Simulation summary

r2SCAN predicts that Sn2CuNiLa [P4/nmm] has a nearest-neighbour bond length d(Ni–Sn) of 2.55 Å, a nearest-neighbour bond length d(Cu–Sn) of 2.57 Å and a nearest-neighbour bond length d(La–Ni) of 3.31 Å.
r2SCAN+rVV10 predicts that C11H10O2 [P-1] has a nearest-neighbour bond length d(C–H) of 1.08 Å, a nearest-neighbour bond length d(C–O) of 1.22 Å and a C–C nearest-neighbor distance of 1.36 Å.
r2SCAN gives Zr6GaBi [Pm-3] a Zr–Zr nearest-neighbor distance of 2.73 Å, a nearest-neighbour bond length d(Zr–Ga) of 3.11 Å and a nearest-neighbour bond length d(Zr–Bi) of 3.15 Å.
r2SCAN predicts that Sc8O3N5 [R-3m] has a nearest-neighbour bond length d(Sc–N) of 2.21 Å and a nearest-neighbour bond length d(Sc–O) of 2.27 Å.
r2SCAN predicts that NiK2S2 [Immm] has a nearest-neighbour bond length d(Ni–S) of 2.24 Å and a nearest-neighbour bond length d(K–S) of 3.23 Å.
r2SCAN+rVV10 gives CeI3Br [Cmcm] a nearest-neighbour bond length d(Ce–Br) of 2.66 Å and a nearest-neighbour bond length d(Ce–I) of 2.92 Å.
r2SCAN+rVV10 predicts that Tl2PbNpCl8 [P2/m] has a nearest-neighbour bond length d(Np–Cl) of 2.57 Å, a nearest-neighbour bond length d(Pb–Cl) of 2.82 Å and a nearest-neighbour bond length d(Tl–Cl) of 2.99 Å.
r2SCAN gives Co3Cr [Pmmn] a Co–Co nearest-neighbor distance of 2.46 Å and a nearest-neighbour bond length d(Cr–Co) of 2.50 Å.
r2SCAN predicts that AgRuY2 [P4/mmm] has a nearest-neighbour bond length d(Y–Ru) of 2.94 Å and a nearest-neighbour bond length d(Y–Ag) of 3.16 Å.
r2SCAN+rVV10 gives HoRbS2 [R-3m] a nearest-neighbour bond length d(Ho–S) of 2.74 Å and a nearest-neighbour bond length d(Rb–S) of 3.29 Å.
r2SCAN predicts that Cu4Zr3P2 [P-62m] has a nearest-neighbour bond length d(Cu–P) of 2.42 Å, a Cu–Cu nearest-neighbor distance of 2.50 Å and a nearest-neighbour bond length d(Zr–Cu) of 2.61 Å.
r2SCAN+rVV10 gives Y8CAs3Te4 [R-3m] a nearest-neighbour bond length d(Y–C) of 2.62 Å, a nearest-neighbour bond length d(Y–As) of 2.82 Å and a nearest-neighbour bond length d(Y–Te) of 3.08 Å.
r2SCAN predicts that Y3Ni8Pd [R3m] has a Ni–Ni nearest-neighbor distance of 2.44 Å, a nearest-neighbour bond length d(Y–Ni) of 2.76 Å and a nearest-neighbour bond length d(Ni–Pd) of 2.77 Å.
r2SCAN gives K3ReCl2F6 [C2/m] a nearest-neighbour bond length d(Re–F) of 1.88 Å, a nearest-neighbour bond length d(K–F) of 2.92 Å and a nearest-neighbour bond length d(K–Cl) of 3.09 Å.
r2SCAN predicts that Sn2Pd3Se2 [R-3m] has a nearest-neighbour bond length d(Pd–Se) of 2.46 Å, a nearest-neighbour bond length d(Pd–Sn) of 2.91 Å and a nearest-neighbour bond length d(Sn–Se) of 2.95 Å.
r2SCAN predicts that Al7Ag2YLa2 [R-3m] has a nearest-neighbour bond length d(Ag–Al) of 2.67 Å, an Al–Al nearest-neighbor distance of 2.76 Å, a nearest-neighbour bond length d(Y–Ag) of 3.26 Å and a nearest-neighbour bond length d(La–Al) of 3.28 Å.
r2SCAN+rVV10 predicts that Y4SnSbTe2 [P2/m] has a nearest-neighbour bond length d(Y–Sn) of 3.02 Å, a nearest-neighbour bond length d(Y–Sb) of 3.05 Å and a nearest-neighbour bond length d(Y–Te) of 3.13 Å.
r2SCAN+rVV10 predicts that Gd4CCl6 [Pbam] has a nearest-neighbour bond length d(Gd–C) of 2.47 Å and a nearest-neighbour bond length d(Gd–Cl) of 2.75 Å.
r2SCAN gives Ag2SrF8 [I-4] a nearest-neighbour bond length d(Ag–F) of 1.90 Å and a nearest-neighbour bond length d(Sr–F) of 2.44 Å.
r2SCAN predicts that GaZn2CaGe [Imm2] has a nearest-neighbour bond length d(Zn–Ge) of 2.45 Å, a Zn–Zn nearest-neighbor distance of 2.52 Å, a nearest-neighbour bond length d(Zn–Ga) of 2.53 Å and a nearest-neighbour bond length d(Ca–Ge) of 3.16 Å.
r2SCAN predicts that Ti2Sc [Pmmn] has a Ti–Ti nearest-neighbor distance of 2.89 Å and a nearest-neighbour bond length d(Sc–Ti) of 2.99 Å.
r2SCAN+rVV10 gives BaKSbS4 [P21/m] a nearest-neighbour bond length d(Sb–S) of 2.32 Å, a nearest-neighbour bond length d(Ba–S) of 3.16 Å and a nearest-neighbour bond length d(K–S) of 3.22 Å.
r2SCAN predicts that Zr4InC2Bi [P-6m2] has a nearest-neighbour bond length d(Zr–C) of 2.32 Å, a nearest-neighbour bond length d(Zr–Bi) of 3.14 Å and a nearest-neighbour bond length d(Zr–In) of 3.18 Å.
r2SCAN predicts that Na2SbF6 [P42/mnm] has a nearest-neighbour bond length d(Sb–F) of 2.04 Å and a nearest-neighbour bond length d(Na–F) of 2.26 Å.